Computed values

| Crystal | Symmetry | System | Method | Remark | Lowest optical phonon at the zone centre (negative if imaginary) [cm⁻¹] |
|---|---|---|---|---|---|
| Ge$_{3}$Se$_{2}$Te | P2$_{1}$/m | - | DFT-PBEsol | doubtful: the cell's symmetry or starting geometry may have kept it from a lower structure | -88.34 |
| Pb$_{2}$SSe$_{2}$Te | P3m1 | - | DFT (LDA) | doubtful: this method may have relaxed the cell to another structure than the given one | -43.42 |
| CsK$_{2}$RbAu$_{2}$P$_{2}$ | Pm | -1% (001) biaxial strain | DFT-HSE06 | - | 36.19 |
| CdSbO$_{2}$F | P2$_{1}$/m | - | r2SCAN+D3(BJ) | - | 27.68 |
| ordered Ta$_{0.5}$Nb$_{0.5}$Mo$_{3}$ | P4/mmm | - | PET-OMat-S (machine-learned potential) | - | 128.2 |
| Ta$_{3}$ZrW$_{2}$ | P4/mmm | - | EAM (force field) | - | 78.40 |
| ScRhAu$_{2}$ | P4/mmm | +3% [110] uniaxial strain, lateral dimensions fixed | DFT-r2SCAN | - | 87.80 |
| Ca2Cu2Sn | Cmmm | - | DFT-PBEsol | - | 89.81 |